compound	space group	method	result
ZnN₄H₈Cl₂	C2/m, monoclinic	r²SCAN+SOC	Eg (r2SCAN+SOC) 5.25 eV
ZnV2Cl6	C2/m	HSE06	calculated bandgap 3.9 eV